Simulation summary

PBEsol run on Cs2TlH3F6 in C2/m finished: mean distance from Cs to its 6 nearest neighbours = 2.976 Å, mean distance from Tl to its 6 nearest neighbours = 2.781 Å